| crystal | symmetry | method | ΔHf [eV/atom] |
|---|---|---|---|
| Cu8Be15Ga8BTe32 | P-4 | HSEsol | -0.38 |